Calculated properties

crystal; symmetry; system; theory; closest vanadium–oxygen distance, charge state +3 [angstrom]; V displacement from the ideal lattice site, charge state +3 [angstrom]; closest vanadium–oxygen distance, charge state +1 [angstrom]; V displacement from the ideal lattice site, charge state +1 [angstrom]; closest vanadium–oxygen distance, charge state 0 [angstrom]; V displacement from the ideal lattice site, charge state 0 [angstrom]
tetragonal TiPbO₃; P4mm; vanadium dopant on a Pb site; HSE06; 1.55; 0.97; 1.94; 0.78; 1.98; 0.89